DFT results

MgFeAlO4 in Imma
functional: HSE06
calculated maximum gap around the Fermi energy: 4.132 eV
calculated energy of the lowest unoccupied state relative to the highest occupied state: 4.132 eV
maximum atom-resolved spin moment: 4.162 μ_B

La3Ni2Ge2 in Immm
functional: HSE06
remark: doubtful: it includes the strain energy of another functional's geometry
formation enthalpy: -0.70 eV per atom

Ta3Mo2Rh(010) surface in Cmmm, slab thickness = 13.4 Å
functional: r2SCAN
E_vac − EF: 4.81 eV

CoPt3(100) surface in I4/mmm, slab thickness = 5.7 Å
functional: MACE-MPA-0 (machine-learned potential)
γ_surf: 2.02 J m⁻²

Ag12In3Au in Fmm2
functional: HSE06
remark: doubtful: it includes the strain energy of another functional's geometry
formation enthalpy: -0.07 eV per atom

USb2 in P4/nmm, neutral U interstitial (U_i), 24-atom host supercell, U-rich regime
functional: r2SCAN
remark: doubtful: it includes the strain energy of another functional's geometry
E_form: 2.30 eV

Ga4Al2PSb2As3 in P1
functional: PBEsol
average volume per atom: 24.1 A^3/atom

Rb2Co2NiS4 in Fmmm, neutral Co vacancy (V_Co), 36-atom simulation cell
functional: r2SCAN+rVV10
total magnetization of the cell: 9 μ_B
maximum atom-resolved spin moment: 1.394 μ_B